Simulation summary

When cubic LaAl7 (Fm-3m) is calculated with r²SCAN, the Al–Al nearest-neighbor distance is 3.01 Å and the shortest La–Al bond length is 3.01 Å.

We ran r²SCAN+rVV10 on monoclinic Cs3K2TlBr6 (C2/m) and found that its DOS effective mass md* of the conduction band is 1.2 m0, its effective density of states at the conduction band edge at 300 K is 3.3e+19 per cm³, its energy separation to the next conduction band is 0.58 eV, its hole effective mass is 3.4 m0, its hole DOS mass mdh is 5.2 m0 and its hole effective density of states (Nv) at 300 K is 3e+20 per cm³.

We ran r²SCAN shifted to the HSE06 gap on tetragonal Fr2AmF8 (I4/mmm) and found that its long-wavelength limit of the optical refractive index n∞ is 1.63, its electronic dielectric constant is 2.65, its refractive index at a wavelength of 589 nm is 1.73, its double refraction at long wavelengths is 0.013, its birefringence at a wavelength of 589 nm is 0.032 and its photon energy hν at the 1 per micron onset of direct absorption is 2.59 eV.

We ran r²SCAN on Rb2TlScF6 (R-3) and found that its hole eff. mass (ab plane) is 1.8 m0 and its m*h,∥c is 2.1 m0.

We ran r²SCAN on trigonal Ni2Pt3Ag (P-3m1) and found that its R(450 nm) is 60 %, its R(550 nm) is 65 %, its R(633 nm) is 69 % and its R(650 nm) is 70 %.

When hexagonal Ca2La3Si3O13 (P6_3/m) is calculated with r²SCAN, the atomic volume is 13.7 Å3/atom.

When AgSc2Se4 (Fd-3m) is calculated with r²SCAN+rVV10, the bulk modulus B is 65 GPa.

We ran r²SCAN+rVV10 shifted to the HSE06 gap on K2UNpS6 (P21/c) and found that its refractive index at 589 nm at 55° to the c axis is 2.70, its refractive index at 589 nm in a direction 20° from the a axis is 2.82 and its refractive index at 589 nm for light polarized along b is 2.88.

When Cs3AuPo (P63/m) is calculated with r²SCAN+rVV10, the R(450 nm) is 18 %, the R(550 nm) is 15 %, the R(633 nm) is 12 % and the R(650 nm) is 11 %.

When monoclinic Ag2Zn3Ga3 (C2/m) is calculated with r²SCAN, the bare Drude plasma energy is 6.96 eV, the lowest of the three principal unscreened plasma energies is 5.48 eV, the first (lowest) plasmon energy is 12.12 eV, the −ε1/ε2 at 633 nm is 0.48, the solar energy absorption of an opaque layer is 22 % and the daylight transmission at 10 nm thickness is 11 %.

When rhombohedral Ca4Mg3In (R-3m) is calculated with r²SCAN, the spectral width of the hyperbolic regime is 0.00 eV and the absorptive part ε2 of the interband dielectric function averaged from 800 to 2500 nm is 14.

When monoclinic Mg2InGe (P2_1/m) is calculated with r²SCAN, the indium 5s density of states at the Fermi energy per eV per indium atom is 0.095, the indium 5p density of states at the Fermi energy per eV per indium atom is 0.37, the germanium 4s density of states at the Fermi energy per eV per germanium atom is 0.039 and the germanium 4p density of states at the Fermi energy per eV per germanium atom is 0.27.

We ran r²SCAN+rVV10 on orthorhombic C6H8MnN8O4 (Pnnm) and found that its magnetic moment per atom is 0.00 μ_B/atom.

We ran r²SCAN on orthorhombic Ti4Pd5Al (Pmmm) and found that its elastic stiffness C11 is 271 GPa, its elastic stiffness C12 is 143 GPa, its elastic stiffness C13 is 66.2 GPa, its elastic stiffness C22 is 243 GPa, its elastic stiffness C23 is 132 GPa and its elastic stiffness C33 is 281 GPa.

When CsCdZnCl5 (C2/c) is calculated with r²SCAN+rVV10, the mean atoms-in-molecules (AIM) charge on Cs is 0.87 e, the mean atoms-in-molecules (AIM) charge on Cd is 1.24 e, the mean atoms-in-molecules (AIM) charge on Zn is 1.19 e and the mean atoms-in-molecules (AIM) charge on Cl is -0.66 e.

When MgNi6Al8 (R-3) is calculated with r²SCAN, the (ρλ)_max (worst transport axis) is 17.9 ×10⁻¹⁶ Ω m².

We ran r²SCAN on Cu3ZnGe (R-3m) and found that its bare Drude plasma energy is 4.50 eV, its lowest of the three principal unscreened plasma energies is 4.20 eV, its first (lowest) plasmon energy is 14.15 eV, its −ε1/ε2 at 633 nm is 0.98, its solar energy absorption of an opaque layer is 29 % and its daylight transmission at 10 nm thickness is 20 %.

When triclinic C8H6BrIN2O3 (P-1) is calculated with r²SCAN+rVV10, the computed VBM–CBM gap is 2.03 eV.

When Ni2Pd3Cu (P4/mmm) is calculated with r²SCAN, the electronic density of states at the Fermi level N(EF) is 1.15 per eV per atom.

We ran r²SCAN+rVV10 on monoclinic BaPdNpTe3 (P2_1/m) and found that its Np local moment is 3.76 Bohr magnetons.

When monoclinic ZnPdScO4 (C2/c) is calculated with r²SCAN, the absolute value of the nuclear quadrupole coupling constant of scandium is 8.12 MHz and the highest Sc NQR frequency is 1.66 MHz.

We ran r²SCAN+U on rhombohedral Fr2NiMnF6 (R3m) and found that its shortest Ni–F bond length is 2.01 Å, its shortest Mn–F bond length is 2.12 Å and its shortest Fr–F bond length is 3.05 Å.

When trigonal Rh2PtZn3 (P-3m1) is calculated with r²SCAN, the Bader volume averaged over Rh sites is 16.1 Å^3, the Bader volume averaged over Pt sites is 18.4 Å^3 and the Bader volume averaged over Zn sites is 10.2 Å^3.

We ran r²SCAN+U on orthorhombic KPu2Cl7 (Cmmm) and found that its heat of formation is -2.38 eV atom⁻¹.